Simulation summary

* tetragonal Ta5Ga3 intermetallic (No. 140), r2SCAN-relaxed structure: r²SCAN + SOC + Boltzmann transport with a constant mean free path (remark: the same calculation in r2SCAN missed its lab check; so anisotropic that a polycrystal's value can lie far from the mean) n_H(295 K) from the magnitude of the mean Hall coefficient 1.34 ×10²² cm⁻³, μ_H(295 K) per nm of mean free path 1.89 cm² V⁻¹ s⁻¹
* orthorhombic Ca2In intermetallic (No. 62), r2SCAN cell and atomic positions, with c > a > b: r²SCAN + Boltzmann transport with a constant mean free path (remark: this method missed its lab check; the bands' parts of the mean Hall coefficient nearly cancel, so unequal scattering could change even its sign) n_H(295 K) from the magnitude of the mean Hall coefficient 1.24 ×10²² cm⁻³, μ_H(295 K) per nm of mean free path 1.25 cm² V⁻¹ s⁻¹